Computed values

scheelite calcium tungstate, Mg_W, 1-in-8 replacement
functional: r2SCAN
net spin moment of the cell: 4 μB
largest spin moment on one atom: 0.807 μB

Au1 Ga1 Te2 (space group P1), Bi_Te (site 1 of 4), 1-in-12 replacement
functional: HSE06+D3(BJ)
calculated gap between filled and empty levels: 0.000 eV

Br3 Cs1 Pd1 (space group C2/c), (110) facet, 19.0 Å slab
functional: LDA
ionization energy: 5.1 eV

Cu3 Pd5 (space group Cmmm), V_Pd^× (site 2 of 3), 32-atom supercell, Pd-rich conditions
functional: r2SCAN
formation energy: 1.3 eV

AgCuAl6 (space group Fm-3m), Mn substituting for Cu, 1 in 4
functional: r2SCAN
lattice constant a: 7.942 Å
mean distance from the doped site to its 12 nearest neighbours: 2.809 Å
change in volume per atom: 0.240 %

WO2Cl2, S substituting for Cl in a sheet, 25% S
functional: HISS
calculated gap between filled and empty levels: 1.805 eV
net spin moment of the cell: 1 μB
largest spin moment on one atom: 0.658 μB

UAgCu4 (space group F-43m), Ta substituting for U, 1 in 4
functional: LDA
remark: not the ground state
density of states within about 0.4 eV of the Fermi level: 1.283 states/eV per atom
spin polarisation near the Fermi level: 63.62 %
net spin moment of the cell: 4.396 μB
largest spin moment on one atom: 1.577 μB

Mo14 Ta1 Zr1 (space group Cmmm), V_Mo^× (site 4 of 6), 32 atoms/cell
functional: PBEsol
density of states within about 0.4 eV of the Fermi level: 0.624 states/eV per atom

RbCl (rubidium chloride) (space group R3m), S_Cl (site 2 of 2), 1-in-14 replacement
functional: PBEsol
net spin moment of the cell: 1 μB

K2 P3 (space group Fddd), K_i^×, 40 atoms/cell
functional: HSE06
calculated widest gap near the Fermi level: 1.452 eV
calculated gap between filled and empty levels: 0.000 eV

As1 Pd2 Te1 (space group P21/c), (010) facet, 9.7 Å slab
functional: HSE06
density of states within about 0.2 eV of the Fermi level: 0.403 states/eV per atom

As3 Ga1 In3 P1 (space group P1), C_As (next to 4 In), 1-in-12 replacement
functional: HSE06
substitution energy: 3.5 eV